Q: What does r²SCAN+rVV10 give for Ta(NtBu)(NEt2)3 adsorbed on hydroxylated monoclinic HfO2(-111), with 2.3 terminal OH and 2.3 bridging OH per nm² (intact molecule, surface coverage 0.57 nm^-2) (remark: at best metastable, as a reacted form is lower in r2SCAN+rVV10)?
A: The shortest bond length between an H atom of the adsorbate and an Hf atom of the surface is 2.61 Å, the shortest hydrogen bond donated by surface O-H groups, H···N distance is 2.26 Å and the largest change in Ta–N bond distance upon adsorption is 0.018 Å.